First-principles data

the Si_Ga substitutional defect near the Si3N4/GaN interface, polar-face model (5.9 Å into the GaN from interface 1, the Ga face, (0001), of GaN against Si3N4) was studied in HSE06 (remark: one site in one model; shallow levels aren't counted), where its stable charge across the gap of GaN equals 1 e.
O on N's site near the interface of Al2O3 on GaN(0001) (6.2 Å into the GaN from interface 2, the N face, (000-1), of GaN against Al2O3) was studied in r²SCAN (remark: one site in one model; shallow levels aren't counted), where its stable charge across the gap of GaN equals 1 e.
Si substituting for Ga near the pseudomorphic Al0.25Ga0.75N/GaN(0001) interface (3.6 Å into the GaN from interface 1, the Ga face, (0001), of GaN against Al0.25Ga0.75N) was studied in TASK (remark: one site in one model; shallow levels aren't counted), where its stable charge across the gap of GaN equals 1 e.